Simulation summary

According to PBEsol on HSE06 geometries, Ni on Hf's site in HfSiO4 (I41/amd) (charge -2, spin 1, about C2v symmetry, nucleus: Si with 4 O at 1.61 to 1.64 Å, 3.45 Å from the atom with the most spin, mean of 2 alike) (remark: the isotropic part lacks core polarization) has an isotropic hyperfine constant a(²⁹Si) of -4.26 MHz and an A_dip(²⁹Si) (A∥ = A_iso + 2A_dip) of -0.66 MHz.
According to DD-PBE0 on HSE06 geometries, a substitutional fluorine impurity at the carbon site next to a substitutional scandium impurity at the silicon site (F_C–Sc_Si) in 4H-SiC (4H polytype, charge -1, spin 1/2, on the hexagonal site of Si and the quasi-cubic site of C, about Cs symmetry, nucleus: Si with 4 C at 1.88 to 1.90 Å, 5.18 Å from the atom with the most spin, mean of 2 alike) (remark: the isotropic part lacks core polarization) has an isotropic hyperfine constant a(²⁹Si) of -28.8 MHz and an A_dip(²⁹Si) (A∥ = A_iso + 2A_dip) of -1.99 MHz.
At the r2SCAN on HSE06 geometries level, Au on Si's site next to Ga on Si's site in diamond cubic Si (Fd-3m) (charge -1, spin 1/2, about Cs symmetry, nucleus: Si with 4 Si at 2.32 to 2.36 Å, 4.69 Å from the atom with the most spin, mean of 2 alike) (remark: the isotropic part lacks core polarization) shows an isotropic hyperfine constant a(²⁹Si) of -17.2 MHz and an A_dip(²⁹Si) (A∥ = A_iso + 2A_dip) of -2.67 MHz.
At the r2SCAN on HSE06 geometries level, Ni on Si's site in zinc-blende SiGe (F-43m) (an ordered alloy, charge +1, spin 1/2, about C3v symmetry, nucleus: Si with 4 Ge at 2.39 to 2.41 Å, 3.94 Å from the atom with the most spin, mean of 3 alike) (remark: sensitive to the k-mesh; the isotropic part lacks core polarization) shows an isotropic hyperfine constant a(²⁹Si) of -23.2 MHz and an A_dip(²⁹Si) (A∥ = A_iso + 2A_dip) of -4.69 MHz.
At the hybrid DFT (HSE06) level, a substitutional boron impurity at the silicon site next to a sodium interstitial defect (B_Si–Na_i) in α-quartz SiO2 (charge +1, spin 1/2, about C1 symmetry, nucleus: Si with 4 O at 1.59 to 1.67 Å, 1.67 Å from the atom with the most spin) (remark: not fully relaxed; the isotropic part lacks core polarization) shows an isotropic hyperfine constant a(²⁹Si) of 34.5 MHz and an A_dip(²⁹Si) (A∥ = A_iso + 2A_dip) of -0.79 MHz.
At the hybrid DFT (HSE06) level, a substitutional aluminum impurity at the silicon site next to a substitutional hafnium impurity at the silicon site (Al_Si–Hf_Si) in beta-Si3N4 (P6_3/m, No. 176) (charge 0, spin 1/2, about Cs symmetry, nucleus: Si with 4 N at 1.73 to 1.75 Å, 3.26 Å from the atom with the most spin, mean of 2 alike) (remark: the isotropic part lacks core polarization) shows an isotropic hyperfine constant a(²⁹Si) of 4.47 MHz and an A_dip(²⁹Si) (A∥ = A_iso + 2A_dip) of -0.49 MHz.
According to PBEsol on HSE06 geometries, a substitutional aluminum impurity at the silicon site next to antisite nitrogen on the oxygen sublattice (Al_Si–N_O) in orthorhombic Si2N2O (Cmc2_1, No. 36) (charge 0, spin 1, about C1 symmetry, nucleus: Si with 4 N at 1.69 to 1.75 Å, 1.75 Å from the atom with the most spin) (remark: the isotropic part lacks core polarization) has an isotropic hyperfine constant a(²⁹Si) of 22.2 MHz and an A_dip(²⁹Si) (A∥ = A_iso + 2A_dip) of -0.40 MHz.
According to PBEsol on HSE06 geometries, a substitutional germanium impurity at the aluminum site next to a substitutional silicon impurity at the aluminum site (Ge_Al–Si_Al) in α-Al2O3 (R-3c, No. 167) (charge +1, spin 1/2, about C1 symmetry, nucleus: Si with 6 O at 1.73 to 1.88 Å, part of the defect, 3.69 Å from the atom with the most spin) (remark: this charge is never the stable one; the isotropic part lacks core polarization) has an isotropic hyperfine constant a(²⁹Si) of -18.8 MHz and an A_dip(²⁹Si) (A∥ = A_iso + 2A_dip) of -0.73 MHz.
At the PBEsol on HSE06 geometries level, a substitutional silver impurity at the zinc site next to a substitutional silicon impurity at the zinc site (Ag_Zn–Si_Zn) in ZnO (charge +2, spin 1/2, about C1 symmetry, nucleus: Si with 4 O at 1.63 to 1.67 Å, part of the defect, 3.59 Å from the atom with the most spin) (remark: the isotropic part lacks core polarization) shows an isotropic hyperfine constant a(²⁹Si) of 0.04 MHz and an A_dip(²⁹Si) (A∥ = A_iso + 2A_dip) of -0.16 MHz.
According to PBEsol on HSE06 geometries, a substitutional silicon impurity at the arsenic site next to an arsenic vacancy (Si_As–V_As) in GaAs (charge -1, spin 1/2, about C1 symmetry, nucleus: Si with 4 Ga at 2.35 to 2.41 Å, part of the defect, 4.6 Å from the atom with the most spin) (remark: this charge is never the stable one; the isotropic part lacks core polarization) has an isotropic hyperfine constant a(²⁹Si) of 0.20 MHz and an A_dip(²⁹Si) (A∥ = A_iso + 2A_dip) of -0.36 MHz.
At the PBEsol on HSE06 geometries level, a substitutional silicon impurity at the boron site next to a boron vacancy (Si_B–V_B) in cubic BN (charge 0, spin 1, about Cs symmetry, nucleus: Si with 4 N at 1.62 to 1.72 Å, part of the defect, 4.0 Å from the atom with the most spin) (remark: the isotropic part lacks core polarization) shows an isotropic hyperfine constant a(²⁹Si) of -0.83 MHz and an A_dip(²⁹Si) (A∥ = A_iso + 2A_dip) of 0.34 MHz.